compound  symmetry  system  method  remark  result
rutile SnO2  P42/mnm  Mo on Sn's site, charge 0, spin 1, about C2h symmetry, nucleus: O with 2 Sn at 2.05 to 2.06 Å and 1 Mo at 2.06 Å, 2.06 Å from the atom with the most spin, mean of 2 alike  DFT-HSE06  -  isotropic hyperfine interaction with the oxygen-17 nucleus 1.15 MHz; ¹⁷O anisotropic hfi parameter (A∥ − a)/2 -2.47 MHz; oxygen-17 quadrupole coupling constant (QCC) 5.68 MHz; asymmetry parameter η 0.40; spin density integrated over the atom's Voronoi cell 0.065 electrons; p contribution to the site's PAW-sphere spin magnetisation 0.018 electrons
zinc-blende GeSi  -  Rh-on-Si substitution  DFT-HSE06  unreliable, as a larger cell changes the relaxation energy greatly  relaxation energy for electron capture in charge state +1 0.18 eV
gas-phase ligand exchange Sc(Me-amd)Cp2 + SiH2Cl2 → ScCp2Cl + SiH2ClN(C(CH3)(NCH3))(CH3)  -  Me-amd: N,N'-dimethylacetamidinate  PW6B95-D3(BJ)//ωB97X-D3(BJ)  not checked against measurements  ΔH of reaction at 298 K -9.5 kJ/mol
a-In–Ga–Zn–O with cation ratio In:Ga:Zn = 2:1:1  -  O atom (bonded to 2 In and 2 Ga; 2.91 Å from the defect) at an O vacancy (charge +2; the missing O was bonded to 2 In and 1 Ga; nearest metals In at 2.0 Å, In at 2.3 Å, Ga at 2.5 Å, In at 3.1 Å and In at 3.4 Å)  DFT-r2SCAN  not checked against measurements; a learned potential made the glass; includes a lasting rearrangement of the glass; without the cell's charged background, about 0.2 eV higher per unit of positive charge; with the core hole its sign may differ  initial-state O 1s binding energy relative to the average for oxygen in the defect-free film 0.42 eV; initial-state oxygen 1s core-electron binding energy minus that of the same atom without the defect 0.00 eV
β-Si3N4(0001) with 6.0 NH2 and 6.0 NH per nm²  -  reaction B-N-H* + AlCl3 → B-N-AlCl2* + HCl (next cycle's ligand exchange; following N-H* + BCl3 → N-BCl2* + HCl and then N-BCl2* + NH3 → N-BCl(NH2)* + HCl and then N-BCl(NH2)* + NH3 → N-B(NH2)2* + HCl; the grafted B is bonded to one NH of the surface), 1.50 nm² cell  rev-vdW-DF2//r2SCAN+rVV10  r2SCAN+rVV10 missed its lab check on barriers  Ea (from the adsorbed state) 0.76 eV; energy of the transition state with respect to the infinitely separated reactants -1.29 eV; activation barrier for the reverse reaction, starting from the adsorbed products 0.03 eV; overall energy barrier including desorption (largest rise from any state to a subsequent one) 1.17 eV
surface reaction O2(ad) → 2 O(ad) on Ir(211) with coadsorbed cyclopentadienyl at 1.6 nm⁻²  -  simulation cell of 1.82 nm² in the surface plane  harmonic transition-state theory on RPBE//rev-vdW-DF2  -  log10(kf/s⁻¹) at 200 °C 12.9; log10(kf/s⁻¹) at 300 °C 12.9; log10(kf/s⁻¹) at 400 °C 12.9; log10 of the backward rate constant in site⁻¹ s⁻¹ at 300 °C and unit coverages -8.8
Si(100)-(2×1):F with F–Si–Si–F dimers  -  C atom (in C2H6N; bonded to 3 H and N; one of 2 alike) of reacted Sn(NMe2)4 (split into C6H18FN3Sn (with F from the slab, with no bond to the surface) and C2H6N (on Si)), surface concentration Γ = 0.85 nm⁻²  r2SCAN ΔSCF on r2SCAN+rVV10 geometries  not checked against measurements; other products may be lower  C 1s core-level shift (CLS) referenced to C with 3 H and one N as bonded neighbors in the isolated Sn(NMe2)4 molecule 0.17 eV; initial-state C 1s binding-energy shift vs. C bound to 3 H and N in gas-phase TDMASn 1.56 eV; relaxation contribution to the C 1s BE shift relative to C bonded to 3 H and N in the free Sn(NMe2)4 molecule -1.39 eV
reaction Mo(C6H6)2* + O* → Mo(cyclo[CCHCHCHCHCH])(C6H6)* + OH* on Mo(111)  -  -  harmonic transition-state theory on r2SCAN+rVV10//rev-vdW-DF2  the same calculation in rev-vdW-DF2 missed its lab check on barriers; an adsorbate's ring lies on the surface, and has nearly left its metal  log10 of the backward rate constant in site⁻¹ s⁻¹ at 300 °C and unit coverages -25.6
8-formula-unit CaTiO3 perovskite supercell with 1 La substituted for Ca and 1 N for O  -  lowest-energy config. found, stress = 0, SG P1, pseudocubic a ≤ b ≤ c  DFT-PBEsol  not checked against measurements; the perovskite cell's tilts and polarity may come from its cation order  average cation–anion–cation bond angle between linked octahedra 154.6 °; maximum absolute deviation of the lattice angles α, β, γ from 90° 0.8 °
gallium zinc oxide (amorphous, 1 Ga per 2 Zn)  -  O atom (bonded to 4 Zn at 1.94 to 2.23 Å), non-defective cell, melt-quench realization 4  HSE06 on r2SCAN geometries  such values missed their lab check; a learned potential made the glass; the sign means little, as η is near 1  nuclear quadrupole coupling constant C_Q of ¹⁷O 0.67 MHz
Ga7AlAs8  F-43m  Mn-on-Ga substitution, ordered alloy, Wyckoff position 4a, coordinated by 4 As at an average distance of 2.46 Å  DFT-HSE06  a further charge may be stable; this method missed its lab check  most positive stable charge state 0.00 e; lowest thermodynamically stable charge state -1 e
gallium zinc oxide (amorphous, 1 Ga per 5 Zn)  -  Zn atom (bonded to 4 O; 3.20 Å from the defect) at an O vacancy holding one H (charge -1; as H on metal; the missing O was bonded to 5 Zn; nearest metals Zn at 2.0 Å, Zn at 2.0 Å, Zn at 2.2 Å, Zn at 2.4 Å and Zn at 2.5 Å)  DFT-r2SCAN  not checked against measurements; a learned potential made the glass; it may ionize in a larger cell; metals trap two of the electrons, and in HSE06 such forms are almost never as stable as charge +1; without the cell's charged background, about 0.2 eV higher per unit of positive charge; with the core hole its sign may differ  initial-state Zn 1s binding energy relative to the average for zinc in the defect-free film -0.13 eV; initial-state zinc 1s core-electron binding energy minus that of the same atom without the defect 0.00 eV